{"formula": "an O vacancy with added 2 F near the interface of orthorhombic Hf0.5Zr0.5O2(100) on amorphous SiO2", "case": "5.7 Å into the amorphous SiO2 from interface 1", "xc": "HSE", "remark": "one site in one model; includes a wider rearrangement of the stack; not checked against measurements", "binding energy (positive if bound) relative to 2 separate atoms of interstitial F 5.9 Å into the amorphous SiO2 (Fermi level at the VBM of orthorhombic Hf0.5Zr0.5O2) [eV]": 6.53, "binding energy (positive if bound) relative to 2 separate atoms of interstitial F 5.9 Å into the amorphous SiO2 (Fermi level at mid-gap of orthorhombic Hf0.5Zr0.5O2) [eV]": 6.53}